First-principles data

- RaIn2P2 (P63/mmc): r2SCAN+rVV10, without spin-orbit coupling, at 300 K m*_DOS,e 0.08 m0, density of states effective mass of holes mdh 0.20 m0
- Mg2GeSiN4 (Pmn21): r2SCAN meta-GGA m*_DOS,e 0.32 m0, density of states effective mass of holes mdh 4.48 m0, smallest splitting between the lowest and next conduction bands near the conduction band minimum 1.59 eV, m*e along the lightest axis 0.23 m0, heaviest principal electron mass 0.40 m0, energy of the lowest opposite-spin conduction state above the conduction band minimum 0.00 eV
- Zr2Lu2O7 (C2/m): r2SCAN meta-GGA m*_DOS,e 0.51 m0, density of states effective mass of holes mdh 3.45 m0, smallest splitting between the lowest and next conduction bands near the conduction band minimum 0.61 eV, m*e along the lightest axis 0.47 m0, heaviest principal electron mass 0.56 m0, energy of the lowest opposite-spin conduction state above the conduction band minimum 0.00 eV
- Zn2Sn3O8 (P4332): r2SCAN, without spin-orbit coupling, at 300 K m*_DOS,e 0.25 m0, density of states effective mass of holes mdh 17.20 m0
- Al4GaSb5 (Imm2): a calculation of effective masses (r2SCAN on HSE06's structure, without spin-orbit coupling) m*_DOS,e 0.42 m0, density of states effective mass of holes mdh 1.16 m0, direction-averaged hole mass 0.37 m0, smallest splitting between the lowest and next conduction bands near the conduction band minimum 0.14 eV, m*e along the lightest axis 0.14 m0, heaviest principal electron mass 0.48 m0
- BeHg3Se4 (I-42m): r2SCAN+rVV10 m*_DOS,e 0.04 m0, density of states effective mass of holes mdh 1.06 m0, smallest splitting between the lowest and next conduction bands near the conduction band minimum 2.14 eV, m*e along the lightest axis 0.04 m0, heaviest principal electron mass 0.07 m0, energy of the lowest opposite-spin conduction state above the conduction band minimum 0.00 eV
- Lu2O2S (P-3m1): r2SCAN meta-GGA m*_DOS,e 1.16 m0, density of states effective mass of holes mdh 2.95 m0, smallest splitting between the lowest and next conduction bands near the conduction band minimum 1.48 eV, m*e along the lightest axis 0.62 m0, heaviest principal electron mass 0.78 m0, energy of the lowest opposite-spin conduction state above the conduction band minimum 0.00 eV
- Hg3TiS2F6 (P-3m1): r2SCAN+U+rVV10, without spin-orbit coupling, at 300 K m*_DOS,e 0.69 m0, density of states effective mass of holes mdh 4.93 m0
- YMoN3 (C2/c): r2SCAN meta-GGA m*_DOS,e 2.80 m0, density of states effective mass of holes mdh 1.41 m0, smallest splitting between the lowest and next conduction bands near the conduction band minimum 0.00 eV, m*e along the lightest axis 1.06 m0, heaviest principal electron mass 3.56 m0, energy of the lowest opposite-spin conduction state above the conduction band minimum 0.00 eV
- zinc-blende GaSb (F-43m): a calculation of effective masses (r2SCAN on HSE06's structure, without spin-orbit coupling) m*_DOS,e 0.03 m0, density of states effective mass of holes mdh 0.94 m0, direction-averaged hole mass 0.28 m0, smallest splitting between the lowest and next conduction bands near the conduction band minimum 2.48 eV, m*e along the lightest axis 0.03 m0, heaviest principal electron mass 0.03 m0 [measured: hole mass = 0.06 m_e (smallest effective mass), electron mass = 0.042 m_e (cubic (Td), single crystal)]
- YAlTe3 (Ama2): r2SCAN+rVV10 m*_DOS,e 1.02 m0, density of states effective mass of holes mdh 0.69 m0, smallest splitting between the lowest and next conduction bands near the conduction band minimum 0.14 eV, m*e along the lightest axis 0.20 m0, heaviest principal electron mass 28.02 m0, energy of the lowest opposite-spin conduction state above the conduction band minimum 0.00 eV
- CdMgSe2 (P-4m2): a calculation of effective masses (r2SCAN on HSE06's structure, without spin-orbit coupling) m*_DOS,e 0.17 m0, density of states effective mass of holes mdh 2.10 m0, direction-averaged hole mass 1.02 m0, smallest splitting between the lowest and next conduction bands near the conduction band minimum 1.68 eV, m*e along the lightest axis 0.17 m0, heaviest principal electron mass 0.19 m0
- Lu2O2Se (P-3m1): r2SCAN meta-GGA m*_DOS,e 0.49 m0, density of states effective mass of holes mdh 2.03 m0, smallest splitting between the lowest and next conduction bands near the conduction band minimum 1.82 eV, m*e along the lightest axis 0.46 m0, heaviest principal electron mass 0.47 m0, energy of the lowest opposite-spin conduction state above the conduction band minimum 0.00 eV
- Ga2Se5 (C2/c): a calculation of effective masses (r2SCAN on HSE06+D3's structure, without spin-orbit coupling) m*_DOS,e 1.02 m0, density of states effective mass of holes mdh 1.89 m0, direction-averaged hole mass 1.03 m0, smallest splitting between the lowest and next conduction bands near the conduction band minimum 0.00 eV, m*e along the lightest axis 0.35 m0, heaviest principal electron mass 3.23 m0
- Nb4Ca3O12F2 (R-3m): a calculation of effective masses (r2SCAN on HSE06's structure, without spin-orbit coupling) m*_DOS,e 1.24 m0, density of states effective mass of holes mdh 7.59 m0, direction-averaged hole mass 2.35 m0, smallest splitting between the lowest and next conduction bands near the conduction band minimum 0.00 eV, m*e along the lightest axis 0.62 m0, heaviest principal electron mass 1.01 m0
- Ba3IrC3N3 (P6_3/m): r2SCAN, without spin-orbit coupling, at 300 K m*_DOS,e 0.70 m0, density of states effective mass of holes mdh 4.95 m0